compound; space group; case; theory; remark; phonon heat conductivity at a temperature of 200 K [W/mK]; phonon heat conductivity at a temperature of 400 K [W/mK]; phonon heat conductivity at a temperature of 600 K [W/mK]
4H-silicon carbide; -; point defect Re_Si, 4H phase, 1×10²⁰ defects/cm³ on Si h sites, +1 charge state, spin moment 2 μB each, excluding scattering by free carriers, isotropic average; PBEsol (partly with r2SCAN force constants) + T-matrix and Boltzmann transport; "the same calculation in r2SCAN missed its lab check on dopants that give free carriers; the defect's scattering is probably a little low; leaves out scattering by the defect's spin or reorientation; from a small supercell, whose images affect the defect strongly"; 170; 102; 75.5
wurtzite indium(III) nitride; -; point defect As_N, isotropic average, with 1e20 neutral defects per cm³; HSE06 (partly with r2SCAN force constants) + T-matrix and Boltzmann transport; the same calculation in r2SCAN missed its lab check; 88.3; 49.5; 34.5
AlSb; F-43m; Fe on Al's site, neutral, 5 unpaired electrons, 1e20 defects/cm³; PBEsol (partly with r2SCAN force constants) + T-matrix and Boltzmann transport; "the same calculation in r2SCAN missed its lab check; leaves out scattering by the defect's spin or reorientation"; 39.0; 20.6; 13.7
beta-silicon nitride; P6_3/m; point defect Pb_Si, isotropic average, with 1e20 neutral defects per cm³; r2SCAN + T-matrix and Boltzmann transport; "this method missed its lab check; this method makes the pure crystal's conductivity far too high"; 63.2; 45.8; 35.9